Computed values

We ran r²SCAN+rVV10 on Ta(110) on Co-ended CoSi(111) (FeSi structure) and found that its spacing is 1.68 Å. When a Ti₅Ge₃ contact on SiGe(110) is calculated with r²SCAN, the interface energy is 0.59 J/m². We ran r²SCAN with HSE06 band edges on a WIr₃ contact on zinc oxide (0001) (remark: this method failed its lab check) and found that its electron barrier is -0.54 eV and its hole barrier is 3.04 eV. We ran HSE06+SOC on the AlGaSb (Al fraction 0.375)/indium arsenide interface on GaSb(001) and found that its electron barrier from the first layer into the second is -1.217 eV, its hole barrier from the first layer into the second is 0.421 eV, its calculated first layer's gap is 1.058 eV and its calculated second layer's gap is 0.263 eV. When CoAl(110) on B-ended YB2(0001) (aluminium diboride structure) is calculated with r²SCAN+rVV10, the work of separation is 4.96 J/m², the work of adhesion (at most twice the metal's surface energy) is 4.96 J/m², the contact angle is 31 degrees and the spacing is 1.77 Å. We ran r²SCAN+rVV10 on barium titanate (100) [P4mm] with a Co₂MnSn(110) [Fm3̄m] overlayer and found that its shortest distance across is 2.01 Å and its interface dipole is 0.27 eV. We ran r²SCAN on a PdSn₃ contact on silicon(110) and found that its interface energy is 0.67 J/m². When a ditungsten boride contact on germanium(001) is calculated with r²SCAN, the interface energy is 1.94 J/m². When the tin dioxide (101) [P4₂/mnm]/barium antimonate (112̄0) [P3̄1m] interface is calculated with r²SCAN+rVV10 with HSE06 band edges, the valence offset (film less substrate) is 1.14 eV and the conduction offset (film less substrate) is -0.88 eV. When calcium scandate (001) [Pnma] with a HgCdTe₂(001) [P4̄m2] [zincblende (100)] overlayer is calculated with r²SCAN+rVV10, the work of separation is 0.50 J/m², the shortest distance across is 2.49 Å and the interface dipole is 0.36 eV. We ran r²SCAN+rVV10 on hafnium oxide (011) [Pbca] with a sodium(110) [Im3̄m] overlayer (remark: this method failed a lab check: work of separation) and found that its work of separation is 1.00 J/m². We ran r²SCAN+rVV10 on hafnium disulfide (0001) [P3̄m1] with a BaMg₂P₂(0001) [P3̄m1] overlayer and found that its work of separation is 0.51 J/m², its shortest distance across is 2.75 Å and its interface dipole is -1.36 eV. When LaTe₂S (2L) is calculated with r²SCAN+rVV10, the normal stiffness is 57.2 GPa/nm, the shear stiffness is 15.7 GPa/nm and the gap between the layers' outermost nuclei is 3.722 Å. When a TiPt₈ contact on InAlAs₂(001) is calculated with r²SCAN with HSE06 band edges (remark: this method failed its lab check), the electron barrier is 0.70 eV and the hole barrier is 0.66 eV. When a zirconium monosilicide contact on Ga₂AsSb(001) is calculated with r²SCAN, the interface energy is 0.60 J/m². When amorphous Al0.9Lu0.1O1.5 on GaN is calculated with dielectric-dependent PBE0 (remark: a learned potential made the glass), the calculated insulator gap is 6.839 eV.